DFT results

Calculations on triclinic C10H15N3OS [P-1] with r2SCAN+rVV10 yield an elastic constant (C45) of 1.4 GPa, an elastic constant (C46) of -1.0 GPa and an elastic constant (C56) of -1.5 GPa.

Calculations on cubic ZrBi [P213] with r²SCAN yield a states at Fermi level with spin-orbit coupling of 0.46 per eV per atom.

Calculations on Fe7CoN2 [Fm-3m] with r²SCAN yield an interband ε2 (0.5 eV) of 50, an interband ε2 (0.75 eV) of 49, an interband ε2 (1 eV) of 34, an interband ε2 (1.25 eV) of 24, an interband ε2 (1.5 eV) of 15 and an interband ε2 (2 eV) of 16.

Calculations on tetragonal LaRhAuSn2 [P4/nmm] with r²SCAN yield a states at the Fermi level of 0.48 per eV per atom.

Calculations on rhombohedral NbS2 [R-3m] with r2SCAN+rVV10 yield an absorption of a small sphere in water (400 to 700 nm) of 23 μm²/μm³ and an absorption of a small sphere in water (700 to 1350 nm) of 7.7 μm²/μm³.

With r²SCAN, we obtain for monoclinic TlS2IO8 [C2/m] a field gradient Vzz (I) of -217 ×10²¹ V/m², a field gradient's asymmetry (I) of 0.08, a quadrupole coupling size (I) of 3610 MHz and a highest NQR line (I) of 1082 MHz.

Calculations on monoclinic La5YAs6 [C2/m] with r2SCAN+rVV10 yield an energy of formation of -1.82 eV/atom.

Calculations on orthorhombic In(SeO3)Cl [Pbca] with r2SCAN+rVV10 yield a mean electron mass of 1.40 m_e.